Computed values

zinc-blende GaP, lanthanum substituting for gallium, neutral; r²SCAN; La–P interatomic distance (4 closest P neighbours) 2.75 Å